r²SCAN+rVV10//rev-vdW-DF2 run on CH3C(C)CH on the (0001) surface of ruthenium (remark: the same calculation in rev-vdW-DF2 missed its lab check) finished: ΔE_f [CH4(g)/H2(g) reference] = 3.21 eV
ωB97M-V//r²SCAN+rVV10 run on HCl precursor or reactant on a fluorinated monoclinic HfO2(-111) surface with 18.3 fluorine atoms per nm², 0.76 intact molecules per nm² (remark: not checked against measurements; the surface is metastable, as it has a lower form; a bond of the surface opens) finished: binding energy to the surface (negative if bound) = -0.36 eV
DFT-r2SCAN run on Ti2N (dititanium nitride) (P4_2/mnm) finished: bulk modulus = 217 GPa
DFT-r2SCAN run on amorphous indium gallium zinc oxide with an atomic ratio of In:Ga:Zn = 2:2:1, O atom (bonded to 2 In and 2 Zn; 3.15 Å from the defect) at interstitial H (charge -1; as H on metal; nearest metals In at 1.9 Å, In at 1.9 Å, Zn at 3.0 Å, Ga at 3.3 Å and In at 3.4 Å) (remark: such values missed their lab check; a learned potential made the glass; usually not the lowest form at this charge) finished: electric quadrupole coupling constant C_Q of the O-17 nucleus = 2.86 MHz, EFG tensor asymmetry = 0.07
r²SCAN-D4//ωB97X-D3(BJ) run on GeHF3 → GeHF2 + F (gas phase) (remark: not checked against measurements) finished: bond strength (BDE, 0 K) = 5.36 eV
r²SCAN-D4//ωB97X-D3(BJ) run on gas-phase DEA channel Ga(NCO) + e⁻ → Ga⁻ + NCO (remark: not checked against measurements; an atom's spin-orbit lowering may be too small) finished: 0 K thermochemical threshold energy = 4.15 eV
rev-vdW-DF2 on r²SCAN+rVV10 geometries run on a-HfAl2O5, reaction Hf-O + H2O → Hf-OH + H-O of one molecule with one Hf-O bond, lowest-lying among such bonds considered (remark: the same calculation in r2SCAN+rVV10 missed its lab check on reaction energies; a learned potential made the glass; the search is unsure in glasses with a metal; the attacked bond doesn't fully break) finished: reaction energy relative to the gas-phase molecule and the pristine glass (negative = exothermic) = -1.27 eV
r²SCAN ΔSCF on r²SCAN+rVV10 geometries run on amorphous Si3N4 with NH2 and NH surface densities of 4.3 and 4.3 nm⁻², respectively, C atom (in C6H10; bonded to 2 C, and to N of the surface) of reacted 3-hexyne (inserted into a surface Si-N bond), adsorbed at a surface density of 0.86 × 10¹⁴ per cm² (remark: its lab check passed, but had no case like this; one small patch, and a learned potential made the glass; the surface is metastable, as it has a lower form; other products may be lower) finished: C 1s XPS peak position on a binding-energy scale zeroed at the adsorbate-free surface's vacuum level and calibrated with one measured line = 289.19 eV
DFT-r2SCAN run on Σ33 (441)[1-10] STGB in FCC Ag (remark: a lower structure may exist; may depend on the cell's size) finished: largest interstitial site radius, taken to the nearest atomic centre rather than the atom's surface = 2.33 Å
r²SCAN+rVV10 run on clean p(2×2)-reconstructed Si(100) surface with asymmetric dimers, band of the scissor of CH2 bonded to C and N (mixed with the antisymmetric deformation of CH3 bonded to C; antisymmetric deformation of CH3 bonded to N; 2 modes per cell) at the reacting site after the step Hf(NEtMe)4 → Hf(NEtMe)3* + NEtMe*, computational cell 1.2 nm² in area (remark: the product may have lower forms) finished: proportion of the band due to the named motion = 52 %
r²SCAN+rVV10 run on pristine Rh(111), Al atom (bonded to 2 Cl and C, and to 3 Rh of the surface) of intact adsorbed AlMeCl2, adsorbed at a surface density of 1.01 × 10¹⁴ per cm² finished: shortest Al–Cl bond length = 2.11 Å, Al-Cl bond length (max) = 2.24 Å, Al–C bond length = 2.25 Å, minimum adsorbate–substrate bond length d(Al–Rh) = 2.44 Å, longest Al–Rh bond length to the surface = 2.78 Å, height above the topmost non-hydrogen atom of the adsorbate-free surface = 2.1 Å
DFT-HSE06 run on N DB with two Si back bonds near the Si3N4/Al0.25Ga0.75N interfaces on the polar faces, 5.5 Å into the amorphous Si3N4 from interface 1, the metal face, (0001), of Al0.25Ga0.75N against Si3N4, total charge 0, reaction: N• + H2 → N-H + H (remark: one path at one site in one model; an end point may not be fully relaxed; not checked against measurements) finished: initial-state energy on the reaction path, measured from the bare neutral dangling bond and isolated H2 = 1.11 eV, E(separated products) − E(separated reactants) = -0.23 eV
TASK run on regular Si-Si bond site with hydrogen added near the interface between SiO2 and a (001)-oriented Si substrate (model 2), at a depth of 1.9 Å in the Si from interface 1 (remark: one site in one model; shallow levels aren't counted; the passivant doesn't stay bonded at the defect; the defect moves or rebonds away from this site; includes a wider rearrangement of the stack) finished: stable charge state at the Si VBM = 1 e, stable charge state with the Fermi level at the conduction band minimum of Si = -1 e
HSE06 on r²SCAN geometries run on amorphous oxide of In and Zn in the atomic ratio 1:3, Zn atom (neighbours O at 1.87, 1.97, 2.07 and 2.20 Å; nearest metal Zn at 2.70 Å; 2.6 Å from the defect) at an O vacancy (charge +2; the missing O was bonded to 1 In and 3 Zn; nearest metals Zn at 1.7 Å, In at 2.0 Å, Zn at 2.6 Å, Zn at 3.1 Å and Zn at 3.2 Å) (remark: such values missed their lab check; a learned potential made the glass) finished: zinc-67 quadrupolar coupling C_Q = 35.6 MHz, EFG tensor asymmetry = 0.69
rev-vdW-DF2 run on Hf(NH)Br2(a) → Hf(NH)Br(a) + Br(a) on HfN(100)-Hf/N (remark: this method missed its lab check; the program warned about an electronic state) finished: activation barrier relative to the adsorbed reactant = 0.41 eV
LAK + Boltzmann transport with a constant relaxation time run on BiPtSe (P2_13), DFT-r2SCAN optimised crystal structure (remark: the same calculation in r2SCAN missed its lab check on Hall coefficients for a constant mean free path; the mean Hall coefficient's sign depends on the scattering that is assumed) finished: ordinary Hall coefficient R_0 in the weak-field limit at 295 K (negative for electron-like carriers) = -6.23 ×10⁻¹⁰ m³/C
PBEsol on r²SCAN geometries run on Ge (germanium) (Fd-3m), coherent twin interface on the (111) plane, n = 10×10²⁰ cm⁻³ (remark: not checked against measurements) finished: fault energy per unit area = 18.9 mJ/m²
DFT-PBEsol run on rutile SnO2 (P42/mnm), interstitial H, charge +1 finished: d_NN(H–Sn) = 2.44 Å, bond-stretching force constant k between H and its nearest Sn neighbor = 2.4 eV/Å², H–O distance (5th to 6th nearest O atoms) = 2.50 Å, H–O stretching force constant for the 5th to 6th nearest O atoms = -0.4 eV/Å², distance from H to each of its 2nd to 4th closest Sn neighbours = 2.63 Å, radial force constant k_r between H and each of the 2nd to 4th closest neighbouring Sn atoms = 1.7 eV/Å²
ωB97M-V//ωB97X-D3(BJ) run on the gas-phase dissociative electron attachment e⁻ + SnCl(NH2) → Sn(NH2) + Cl⁻ (remark: not checked against measurements) finished: 0 K thermochemical threshold energy = 0.52 eV
r²SCAN+rVV10 run on one Ne atom on free-standing monolayer 1H-WS2 with two S vacancies, one in each face and as close as they can be, at its physisorption site finished: total magnetic moment = 0.00 Bohr magnetons
ωB97M-V without VV10//ωB97X-D3(BJ) run on gaseous InMeCl, name: chloro(methyl)indium finished: μ = 3.41 D
r²SCAN+rVV10 run on Pca2_1 HfO2:Sn with 3.12% Sn on the cation sublattice and 1.56% uncompensated O vacancies on the O sublattice, no applied stress, one quasirandom Hf31SnO63 supercell, single-domain homogeneous reversal by way of the T phase (P4_2/nmc) finished: average anion displacement during polarization switching, measured against the cations = 0.526 Å, effective charge per anion over the polarization reversal path = -2.00 e
LAK on r²SCAN geometries run on rhombohedral InGaZnO4 (R3m) with W substituting for 25% of the Zn (3.1×10²¹ dopants per cm³), crystal with separate Ga and Zn layers, neutral dopants in a periodic supercell, undoped r2SCAN lattice parameters, C_s site symmetry, without SOC (remark: not checked against measurements; another form is close in energy, and other methods may prefer it; its carriers are neither clearly free nor bound; the valence band edge is ill-defined) finished: mean energy of the second-lowest majority-spin W d level in the conduction band (above the valence band edge) = 4.42 eV, bottom of the second-lowest majority-spin W d level in the conduction band (above the valence band edge) = 4.14 eV, top of the second-lowest majority-spin W d level in the conduction band (above the valence band edge) = 4.67 eV, filling of the second-lowest majority-spin W d level in the conduction band = 0.0 %, share on W of the second-lowest majority-spin W d level in the conduction band = 53 %
one-shot HSE06 on r²SCAN+rVV10 orbitals and geometries run on unsupported (11-20) slab of corundum-type α-Al2O3 (space group R-3c) containing 6 cation layers, hkl in the 4.8 × 4.8 × 13.0 Å cell setting, NH-for-O substitution at 2 per 36 Å² on each face (remark: not checked against measurements; sensitive to the arrangement of H; the k-mesh can miss a band edge) finished: mean ionization potential (IP) of the top and bottom surfaces = 6.31 eV, E_ea averaged over the two sides = 1.43 eV, theoretical energy band gap (counting any surface states) = 4.88 eV